Simulation summary

At the DD-PBE0 on HSE06 geometries level, cadmium in an interstitial position in Si (silicon) (charge +1, spin 1/2, about Td symmetry, nucleus: Cd with 10 Si at 2.53 to 2.80 Å, part of the defect and with the most spin) (remark: this charge is never the stable one; probably depends on the cell's size) shows a spin density integrated over the atom's Voronoi cell of 0.134 electrons.